DFT results

At the r²SCAN level, an In atom (bonded to 5 O at 2.10 to 2.20 Å) in In2O3 in the amorphous state (no defects, quench #6) (remark: such values missed their lab check, which had only other elements; a learned potential made the glass) shows a ¹¹⁵In NQCC (C_Q) of -177 MHz and an EFG tensor asymmetry of 0.81. According to r²SCAN, an In atom (bonded to 6 O at 2.10 to 2.32 Å) in amorphous indium gallium zinc oxide with an atomic ratio of In:Ga:Zn = 10:1:1 (no defects, quench #6) (remark: such values missed their lab check, which had only other elements; a learned potential made the glass) has a ¹¹⁵In NQCC (C_Q) of 211 MHz and an EFG tensor asymmetry of 0.69.